DFT-PBEsol run on trigonal In3N2P in P3m1 finished: density of states within about 0.4 eV of the Fermi level = 0.083 states/eV per atom
DFT-HSE06 run on rhombohedral Mg4Ta3TiN8 in R-3m, N-site C (CN) (next to 3 Mg, 2 Ta and 1 Ti), 1 of 16 replaced finished: density of states within about 0.4 eV of the Fermi level = 0.201 states/eV per atom
DFT-r2SCAN run on monoclinic Rh3Ni2CuAl6 in C2/m, Rh-site Ag (AgRh) (site 1 of 2), 1 of 9 replaced finished: density of states within about 0.4 eV of the Fermi level = 0.411 states/eV per atom
DFT-HSE06 run on monoclinic Ca2GaAl2 in C2/m, neutral Ca vacancy defect (VCa) (15-fold site), periodic cell with 30 atoms finished: density of states within about 0.4 eV of the Fermi level = 0.393 states/eV per atom
mBEEF run on RhZn7 in Fm-3m finished: density of states within about 0.4 eV of the Fermi level = 0.330 states/eV per atom
DFT-HSE06 run on tetragonal BaNbNiAs2 in I-4m2 finished: density of states within about 0.4 eV of the Fermi level = 0.517 states/eV per atom
rev-vdW-DF2 run on face-centered cubic gold, substitutional Sc impurity (ScAu), 1 of 27 replaced finished: density of states within about 0.4 eV of the Fermi level = 0.345 states/eV per atom
DFT-r2SCAN run on SrPt4Ga2 in P42/mnm, neutral Sr vacancy, 28-atom cell finished: density of states within about 0.4 eV of the Fermi level = 0.344 states/eV per atom
SOGGA run on monoclinic ordered Mg0.5Hg0.5Cu4P2 in C2/m (remark: doubtful: the cells may differ in a second way, such as a distortion that only some of them made, so their differences needn't come from the stated change) finished: density of states within about 0.4 eV of the Fermi level = 0.250 states/eV per atom
DFT-PBEsol run on HfTa3C4 in I4/mmm, neutral Hf vacancy, 32-atom cell finished: density of states within about 0.4 eV of the Fermi level = 0.254 states/eV per atom
TM run on monoclinic WNb6 in C2/m finished: density of states within about 0.4 eV of the Fermi level = 1.252 states/eV per atom
rev-vdW-DF2 run on orthorhombic ordered BaMg0.25Zn0.75Ge in Imm2 finished: density of states within about 0.4 eV of the Fermi level = 0.397 states/eV per atom
DFT (LDA) run on phi-AgIn2 in I4/mcm, In-site Zr (ZrIn), 1 of 16 replaced finished: density of states within about 0.4 eV of the Fermi level = 0.446 states/eV per atom
DFT-HSE06 run on hexagonal ordered LaAs0.5Sb0.5 in P63/mmc finished: density of states within about 0.4 eV of the Fermi level = 0.107 states/eV per atom
DFT (LDA) run on rhombohedral Ag5Al3 in R3m, Al-site Si (SiAl) (site 1 of 3), 1 of 12 replaced (remark: doubtful) finished: density of states within about 0.4 eV of the Fermi level = 0.272 states/eV per atom
optB88-vdW run on tetragonal Mg3Zn2Sn in P4/mmm, neutral Zn vacancy defect (VZn), periodic cell with 54 atoms (remark: doubtful) finished: density of states within about 0.4 eV of the Fermi level = 0.345 states/eV per atom